DFT results

- 4H-SiC, H_i-O_i pair, total magnetization (μB): 1 for q = 0, 0 for q = -1, metastable minimum for q = -1: DD-r2SCAN (remark: one charge is never the lowest (negative U)) offset ΔQ of the potential energy curve minima for charge states 0 and -1 2.09 amu^½ Å, maximum ionic displacement between the 0 and -1 charge states 0.29 Å